In experiments on SnO2 (tetragonal, P42/mnm), the band gap is 3.6 eV.
Q: What does SCAN give for cubic SnO2 in Fd-3m?
A: The theoretical E_gap is 2.00 eV.

Q: What does PET-OMat-S (machine-learned potential) give for trigonal La2Au2GeIn in P3m1 (+1% [1-100] uniaxial strain)?
A: The atomic volume is 25.4 Å³/atom.

Task: estimate the PET-OMAD-S (machine-learned potential) result for rhombohedral TiSiC2 in R3m.
Answer: elastic modulus C44 35.54 GPa and Poisson's ratio (Voigt–Reuss–Hill average) 0.329

Q: What does PET-OMAD-S (machine-learned potential) give for rhombohedral Zr4WC5 in R-3m (+2% equibiaxial strain in (0001))?
A: The strain energy Es is 13.57 meV atom⁻¹ and the average in-plane stress (σxx + σyy)/2 (tensile > 0) is 8.819 GPa.

Q: What does HSE06 hybrid DFT give for a nanosheet of MgCdCl4?
A: The theoretical lowest direct band-gap energy E_dir is 5.409 eV.

Q: What does MACE-MPA-0 (machine-learned potential) give for trigonal HfZrWN3 in P3m1?
A: The elastic modulus C44 is 127.8 GPa, the Poisson's ratio (Voigt–Reuss–Hill average) is 0.335, the longitudinal acoustic velocity (polycrystalline average) is 5.785 km s⁻¹, the S-wave velocity of the polycrystalline material is 2.882 km s⁻¹ and the Debye temperature from elastic constants is 426.8 K.

Task: estimate the HSE06@PBE result for tetragonal TaO2H in P4/mmm.
Answer: theoretical lowest direct band-gap energy E_dir 2.788 eV

Q: What does GGA-PBEsol give for trigonal Cd2STe in P3m1 (-1% [11-20] uniaxial strain)?
A: The strain energy Es is 0.286 meV atom⁻¹ and the uniaxial stress σ (positive in tension) is -0.377 GPa.